DFT results

| Crystal | Space group | Theory | m_h* along c [m0] | Hole eff. mass (b direction) [m0] | Hole effective mass along the a axis [m0] |
|---|---|---|---|---|---|
| LaSF | Pnma | r2SCAN | 1.5 | 1.6 | 1.7 |